Relaxed structures from a DFT study of P on B's site at the P core of the 30° Shockley partial in BP (F-43m)

They can include metastable forms and reference structures, such as a clean host or a free molecule. Learned potentials proposed many of the starting structures, and made any amorphous part.

The defect in the dipole's cell (B287P289), relaxed in r2SCAN:
576
Lattice="17.1489 -15.7539 0.7958 16.2748 15.7539 -0.6512 0 0 12.8304" pbc="T T T"
P 10.004 7.533 -0.257
B 11.876 8.184 -0.162
B 22.994 8.189 -0.185
B 13.811 2.933 -0.069
P 13.767 4.901 -0.114
P 19.337 4.909 -0.084
B 15.623 5.556 -0.088
B 21.174 5.572 -0.122
P 15.605 7.521 -0.096
P 21.155 7.525 -0.127
B 17.459 8.173 -0.087
P 17.462 10.136 -0.06
P 11.892 10.162 -0.138
B 13.766 10.804 -0.074
B 19.31 10.787 -0.071
P 17.548 2.288 -0.023
B 19.381 2.949 -0.044
P 19.325 12.75 -0.009
P 13.811 12.772 -0.008
B 15.683 13.429 0.022
P 10.308 -0.44 0.134
B 10.366 -2.389 0.239
B 21.473 -2.28 0.207
P 23.42 -5.549 0.355
B 8.574 -5.032 0.403
B 25.29 -4.865 0.445
P 8.568 -3.123 0.424
P 25.294 -2.861 0.404
P 6.714 -5.631 0.488
B 4.883 -2.349 0.61
B 27.209 -2.254 0.73
P 4.887 -0.349 0.778
B 3.121 0.334 0.828
P 32.955 -0.338 0.938
B 31.142 0.335 0.976
P 3.345 2.309 0.971
B 5.249 2.953 1.042
P 27.366 -0.283 1.092
P 5.297 4.921 1.104
B 27.6 3.025 1.232
B 7.183 5.546 1.245
P 27.62 4.966 1.262
B 9.068 8.208 1.315
P 9.124 2.218 1.4
P 25.769 2.397 1.414
P 10.955 4.889 1.407
B 23.936 5.608 1.379
P 23.924 7.547 1.39
B 10.987 2.912 1.465
B 22.144 2.968 1.504
P 16.559 4.903 1.525
P 22.107 4.926 1.468
B 12.82 5.553 1.47
B 18.405 5.558 1.52
P 12.81 7.526 1.458
P 18.384 7.517 1.513
B 14.674 8.177 1.504
B 20.229 8.17 1.489
P 14.685 10.145 1.531
P 20.225 10.123 1.513
B 20.411 0.333 1.635
P 14.76 2.282 1.562
P 20.321 2.297 1.56
B 16.605 2.94 1.566
B 16.545 10.797 1.554
P 16.579 12.763 1.617
B 18.431 13.423 1.619
P 13.014 -0.351 1.678
P 18.583 -0.33 1.661
P 24.079 -0.274 1.665
B 9.331 0.26 1.694
B 14.851 0.319 1.654
P 14.963 -13.434 1.759
B 16.819 -12.772 1.753
P 16.866 -10.808 1.808
B 18.727 -10.155 1.825
P 18.746 -8.188 1.846
B 15.038 -7.531 1.842
P 15.025 -5.572 1.828
B 16.87 -4.915 1.816
P 11.293 -3 1.849
P 16.83 -2.953 1.766
B 13.113 -2.314 1.774
B 18.672 -2.294 1.764
P 7.587 -0.581 1.759
B 13.187 -10.14 1.856
P 13.193 -8.187 1.873
B 20.608 -7.536 1.885
P 20.604 -5.565 1.866
B 11.324 -4.952 1.889
B 22.464 -4.902 1.924
P 22.434 -2.928 1.858
B 24.285 -2.232 1.919
P 24.352 -8.214 2.021
B 9.5 -7.569 1.978
P 9.492 -5.631 1.991
B 7.637 -2.473 2.041
B 25.764 0.537 1.988
P 26.232 -5.552 2.091
B 5.79 -4.989 2.117
P 5.791 -3.047 2.164
B 28.115 -4.924 2.25
P 28.152 -2.95 2.321
B 30.052 -2.315 2.4
P 2.229 -0.343 2.407
B 0.423 0.331 2.44
B 5.953 0.297 2.362
P 30.239 -0.335 2.566
B 28.462 0.338 2.64
P 6.192 2.259 2.644
P 28.511 2.333 2.781
B 8.119 2.857 2.92
P 8.128 4.863 2.889
B 26.701 5.616 2.889
B 24.841 3.116 2.981
P 24.842 5.016 2.978
B 10.002 5.542 2.978
P 10.003 7.534 2.952
B 11.875 8.186 3.048
B 23.001 8.178 3.023
P 11.957 2.268 3.117
P 23.059 2.335 3.113
B 13.811 2.936 3.142
P 13.767 4.902 3.094
P 19.341 4.908 3.122
B 15.622 5.557 3.119
B 21.18 5.569 3.084
P 15.606 7.522 3.111
P 21.158 7.523 3.08
B 17.46 8.175 3.12
P 17.466 10.139 3.146
P 11.889 10.164 3.073
B 13.763 10.805 3.137
B 19.317 10.791 3.135
B 23.095 0.355 3.214
P 17.553 2.288 3.181
B 19.387 2.947 3.161
P 13.803 12.773 3.207
P 19.345 12.756 3.192
B 15.673 13.429 3.237
P 17.715 -13.438 3.349
P 10.232 -0.387 3.345
P 15.811 -0.335 3.266
P 21.311 -0.316 3.273
B 12.066 0.306 3.273
B 17.644 0.325 3.253
B 14.071 -12.762 3.39
B 19.588 -12.774 3.375
P 14.101 -10.802 3.44
P 19.645 -10.81 3.432
B 15.95 -10.149 3.422
P 15.963 -8.187 3.441
B 17.815 -7.533 3.445
P 17.806 -5.569 3.429
B 14.095 -4.923 3.431
B 19.658 -4.914 3.449
P 14.056 -2.962 3.381
P 19.619 -2.95 3.393
B 15.89 -2.299 3.355
B 21.463 -2.279 3.416
B 21.52 -10.165 3.49
P 21.544 -8.19 3.506
B 12.27 -7.541 3.49
P 12.259 -5.59 3.48
B 10.351 -2.345 3.452
P 10.43 -8.203 3.557
B 23.416 -7.54 3.592
P 23.422 -5.551 3.561
B 8.56 -4.981 3.617
B 25.295 -4.871 3.649
P 8.543 -3.032 3.633
P 25.306 -2.873 3.605
P 6.717 -5.629 3.696
B 4.921 -2.35 3.811
B 27.233 -2.266 3.919
P 5.025 -0.369 3.945
B 25.799 0.532 3.875
B 3.209 0.323 4.001
P 27.475 -0.297 4.191
P 32.925 -0.337 4.174
B 31.111 0.334 4.215
P 3.362 2.305 4.17
B 5.259 2.948 4.239
P 5.303 4.92 4.306
B 27.614 3.03 4.412
B 7.187 5.548 4.449
P 25.793 2.391 4.48
P 27.625 4.969 4.463
B 9.068 8.211 4.523
P 9.115 2.226 4.621
P 10.957 4.893 4.616
B 23.936 5.611 4.613
P 23.926 7.55 4.615
B 10.989 2.917 4.675
B 22.141 2.97 4.722
P 16.564 4.906 4.731
P 22.106 4.928 4.685
B 12.822 5.555 4.678
B 18.408 5.561 4.725
P 12.812 7.527 4.665
P 18.387 7.52 4.719
B 14.677 8.178 4.711
B 20.231 8.172 4.696
P 14.689 10.145 4.738
P 20.228 10.126 4.721
P 24.182 -0.269 4.762
P 14.772 2.286 4.765
P 20.319 2.297 4.775
B 16.613 2.944 4.771
B 16.55 10.798 4.76
P 16.588 12.764 4.82
B 18.445 13.424 4.819
P 13.055 -0.345 4.867
P 18.58 -0.33 4.879
B 9.266 0.273 4.945
B 14.878 0.322 4.85
B 20.399 0.333 4.861
P 14.956 -13.434 4.975
B 16.813 -12.77 4.968
P 16.863 -10.807 5.019
B 18.724 -10.151 5.035
B 15.039 -7.532 5.05
P 15.027 -5.573 5.035
B 16.871 -4.916 5.023
P 11.301 -2.986 5.042
P 16.831 -2.954 4.971
B 13.124 -2.309 4.977
B 18.671 -2.294 4.972
B 13.19 -10.139 5.062
P 13.195 -8.188 5.081
P 18.745 -8.185 5.054
B 20.608 -7.532 5.093
P 20.606 -5.56 5.073
B 11.328 -4.945 5.089
B 22.469 -4.896 5.129
P 22.444 -2.919 5.061
B 24.308 -2.225 5.109
P 24.352 -8.212 5.227
B 9.503 -7.568 5.178
P 9.498 -5.631 5.183
P 26.229 -5.549 5.301
B 5.793 -4.985 5.325
B 7.623 -2.433 5.29
P 5.795 -3.044 5.379
B 28.109 -4.918 5.463
P 28.142 -2.94 5.538
B 30.035 -2.309 5.615
P 2.274 -0.342 5.588
B 0.461 0.331 5.628
B 5.903 0.312 5.58
P 7.612 -0.535 5.663
P 30.149 -0.324 5.803
B 28.309 0.361 5.879
P 6.183 2.272 5.855
P 28.466 2.338 5.994
B 8.121 2.878 6.13
P 8.127 4.876 6.098
B 26.706 5.609 6.097
B 24.903 2.965 6.18
P 24.874 4.937 6.181
B 10.005 5.55 6.185
P 10.005 7.538 6.159
B 22.998 8.194 6.23
P 11.981 2.278 6.316
P 23.084 2.316 6.314
B 13.828 2.945 6.347
P 13.776 4.909 6.3
P 19.341 4.912 6.33
B 15.63 5.562 6.326
B 21.177 5.575 6.292
P 15.61 7.526 6.319
P 21.159 7.529 6.288
B 11.878 8.188 6.253
B 17.464 8.178 6.328
P 11.893 10.164 6.277
B 13.767 10.806 6.341
B 19.318 10.793 6.342
B 23.229 0.36 6.397
P 17.555 2.29 6.388
B 19.385 2.952 6.369
P 17.468 10.141 6.354
P 13.811 12.773 6.408
P 19.341 12.755 6.399
B 15.683 13.43 6.438
P 10.35 -0.368 6.507
P 15.829 -0.334 6.466
P 21.382 -0.317 6.462
B 12.149 0.315 6.452
B 17.646 0.325 6.458
P 17.727 -13.438 6.551
B 14.049 -12.768 6.601
B 19.598 -12.776 6.576
P 19.649 -10.81 6.636
B 15.946 -10.15 6.632
P 15.962 -8.187 6.65
P 17.807 -5.567 6.637
B 14.096 -4.923 6.637
P 14.063 -2.962 6.585
P 19.624 -2.945 6.599
B 10.376 -2.345 6.648
B 15.896 -2.298 6.56
B 21.474 -2.28 6.621
P 14.093 -10.805 6.65
B 21.523 -10.166 6.694
P 21.544 -8.189 6.712
B 12.269 -7.541 6.697
B 17.815 -7.532 6.653
P 12.258 -5.587 6.684
B 19.661 -4.911 6.657
P 10.425 -8.197 6.767
B 23.415 -7.536 6.797
P 23.419 -5.547 6.769
B 8.583 -5.019 6.811
P 8.584 -3.106 6.816
P 25.293 -2.86 6.819
P 6.723 -5.623 6.901
B 25.29 -4.864 6.859
B 4.907 -2.344 7.015
B 27.208 -2.253 7.145
P 4.96 -0.35 7.154
B 3.172 0.332 7.223
P 32.954 -0.337 7.356
B 31.141 0.335 7.394
P 3.357 2.311 7.381
P 27.364 -0.283 7.508
B 5.258 2.955 7.45
P 5.301 4.926 7.514
B 27.599 3.025 7.649
P 27.62 4.966 7.679
B 7.183 5.562 7.651
B 9.069 8.214 7.728
P 9.159 2.254 7.811
P 25.768 2.397 7.83
P 10.97 4.908 7.82
B 23.938 5.614 7.795
P 23.927 7.556 7.806
B 11.018 2.939 7.876
B 22.146 2.97 7.92
P 16.568 4.91 7.939
P 22.109 4.93 7.884
B 12.832 5.565 7.884
B 18.412 5.565 7.934
P 12.817 7.535 7.873
P 18.391 7.525 7.928
B 14.68 8.183 7.918
B 20.236 8.179 7.904
P 20.236 10.134 7.927
P 14.689 10.15 7.946
B 14.918 0.325 8.048
P 14.783 2.289 7.972
P 20.322 2.299 7.975
B 16.62 2.948 7.98
B 16.551 10.801 7.968
P 16.588 12.767 8.029
B 18.445 13.425 8.028
P 7.706 -0.52 8.07
P 13.115 -0.339 8.057
P 18.586 -0.329 8.075
P 24.077 -0.274 8.081
B 9.43 0.309 8.06
B 20.413 0.334 8.05
P 14.963 -13.434 8.175
B 16.818 -12.771 8.169
P 16.865 -10.807 8.224
B 18.726 -10.153 8.241
P 15.028 -5.572 8.242
B 16.872 -4.914 8.231
P 11.313 -2.987 8.245
P 16.834 -2.952 8.179
B 13.139 -2.305 8.181
B 18.674 -2.293 8.179
B 13.187 -10.14 8.273
P 13.194 -8.187 8.289
P 18.745 -8.186 8.261
B 15.039 -7.531 8.257
B 20.608 -7.534 8.3
P 20.603 -5.563 8.282
B 11.333 -4.941 8.296
B 22.464 -4.901 8.339
P 22.433 -2.927 8.273
B 24.284 -2.232 8.334
P 24.351 -8.204 8.433
B 9.5 -7.551 8.397
P 9.495 -5.604 8.409
B 7.659 -2.415 8.414
B 25.762 0.537 8.405
P 26.233 -5.549 8.506
B 5.805 -4.971 8.528
P 5.818 -3.026 8.569
B 28.116 -4.922 8.665
P 28.152 -2.949 8.736
B 6.036 0.301 8.728
B 30.053 -2.314 8.815
P 2.261 -0.341 8.807
B 0.443 0.331 8.846
P 30.238 -0.334 8.982
P 6.206 2.267 9.046
B 28.461 0.338 9.056
P 28.511 2.333 9.197
B 8.118 2.903 9.302
P 8.128 4.896 9.291
B 26.7 5.621 9.304
B 24.841 3.118 9.396
P 24.842 5.019 9.393
B 10.008 5.555 9.388
P 10.007 7.543 9.366
B 23.008 8.195 9.438
P 11.996 2.287 9.517
P 23.059 2.336 9.529
P 13.781 4.914 9.507
P 19.345 4.912 9.538
B 15.632 5.566 9.534
B 21.184 5.576 9.5
P 15.612 7.528 9.526
P 21.164 7.533 9.495
B 11.878 8.191 9.462
B 17.465 8.18 9.535
P 11.892 10.168 9.487
B 19.323 10.796 9.548
P 10.477 -0.358 9.572
B 12.226 0.333 9.626
B 23.093 0.356 9.631
P 17.557 2.291 9.598
B 13.836 2.954 9.554
B 19.391 2.95 9.578
P 17.47 10.143 9.56
B 13.765 10.808 9.552
P 13.807 12.775 9.62
P 19.355 12.76 9.604
B 15.678 13.43 9.649
P 15.827 -0.333 9.683
P 21.308 -0.316 9.691
B 17.653 0.327 9.673
P 17.721 -13.438 9.761
B 14.071 -12.761 9.805
B 19.594 -12.776 9.786
P 19.648 -10.81 9.845
B 15.95 -10.148 9.838
P 17.806 -5.568 9.845
B 14.099 -4.921 9.845
P 14.067 -2.961 9.792
P 19.617 -2.949 9.81
B 10.397 -2.311 9.841
B 15.898 -2.297 9.77
B 21.462 -2.279 9.833
P 14.102 -10.801 9.856
B 21.522 -10.164 9.902
P 15.963 -8.186 9.857
P 21.544 -8.189 9.92
B 12.27 -7.537 9.904
B 17.816 -7.532 9.861
P 12.261 -5.585 9.891
B 19.658 -4.913 9.866
P 10.429 -8.195 9.971
B 23.416 -7.537 10.007
P 23.421 -5.548 9.977
B 8.564 -4.919 10.035
P 25.305 -2.873 10.021
P 6.726 -5.604 10.111
B 25.295 -4.87 10.065
P 8.548 -2.931 10.055
B 4.937 -2.349 10.22
B 27.233 -2.265 10.335
P 5.073 -0.373 10.339
B 25.798 0.533 10.291
B 3.241 0.321 10.4
P 27.474 -0.297 10.607
P 32.935 -0.337 10.581
B 31.117 0.334 10.626
P 3.368 2.303 10.579
B 5.261 2.947 10.648
P 5.305 4.92 10.717
B 27.614 3.031 10.826
P 25.793 2.391 10.895
P 27.625 4.969 10.876
B 7.186 5.553 10.861
B 9.069 8.212 10.939
P 9.097 2.331 10.984
P 10.959 4.899 11.026
B 23.936 5.614 11.028
P 23.926 7.555 11.029
P 9.061 0.155 11.13
B 11 2.916 11.081
B 22.141 2.971 11.138
P 16.564 4.907 11.147
P 22.107 4.93 11.1
B 12.827 5.557 11.091
B 18.408 5.561 11.141
P 12.813 7.529 11.08
P 18.386 7.52 11.135
B 14.678 8.178 11.125
B 20.23 8.173 11.111
P 20.224 10.125 11.137
P 24.182 -0.269 11.177
P 14.774 2.287 11.184
P 20.318 2.298 11.192
B 16.614 2.944 11.189
P 14.689 10.146 11.152
B 16.551 10.798 11.174
P 16.59 12.764 11.234
B 18.447 13.423 11.232
P 13.07 -0.348 11.281
P 18.574 -0.329 11.303
B 14.885 0.323 11.274
B 20.395 0.333 11.282
P 14.958 -13.434 11.388
B 16.816 -12.771 11.38
P 16.864 -10.807 11.433
B 18.726 -10.152 11.449
B 16.87 -4.914 11.44
P 11.312 -2.98 11.448
P 16.829 -2.952 11.391
B 13.134 -2.309 11.389
B 18.67 -2.294 11.391
B 13.19 -10.137 11.477
P 13.195 -8.185 11.496
P 18.746 -8.185 11.469
B 15.039 -7.53 11.465
B 20.609 -7.532 11.509
P 15.026 -5.571 11.451
P 20.606 -5.561 11.489
B 11.329 -4.939 11.499
B 22.469 -4.896 11.546
P 22.444 -2.92 11.477
B 24.308 -2.225 11.525
P 24.352 -8.209 11.643
B 9.5 -7.556 11.589
P 9.495 -5.612 11.594
P 26.23 -5.548 11.717
B 5.787 -4.986 11.743
P 5.779 -3.047 11.804
B 7.593 -2.415 11.764
B 28.11 -4.917 11.878
P 28.143 -2.94 11.953
B 30.038 -2.309 12.029
P 2.281 -0.344 11.996
B 0.466 0.33 12.034
B 5.812 0.322 12.045
P 30.153 -0.324 12.215
B 28.311 0.361 12.292
P 6.158 2.269 12.273
P 7.416 -0.568 12.396
P 28.467 2.338 12.408
B 8.102 2.86 12.547
P 8.121 4.87 12.512
B 26.706 5.608 12.508
B 24.903 2.965 12.595
P 24.874 4.937 12.595
B 10.001 5.54 12.6
P 11.954 2.263 12.733
P 23.084 2.316 12.729
B 23.229 0.36 12.812
P 15.803 -0.335 12.9
P 21.381 -0.317 12.879
B 12.099 0.297 12.852
B 17.629 0.324 12.886
P 17.729 -13.439 12.964
B 14.05 -12.768 13.015
B 19.6 -12.779 12.989
B 15.946 -10.151 13.046
P 14.054 -2.961 13.006
P 19.623 -2.945 13.015
B 15.887 -2.298 12.981
P 14.094 -10.805 13.064
P 19.65 -10.812 13.05
B 21.524 -10.169 13.109
P 15.962 -8.187 13.065
P 21.545 -8.192 13.127
B 12.267 -7.539 13.111
B 17.815 -7.532 13.068
P 12.254 -5.584 13.1
P 17.807 -5.568 13.053
B 14.092 -4.921 13.055
B 19.66 -4.912 13.073
P 10.424 -8.197 13.177
B 23.416 -7.539 13.215
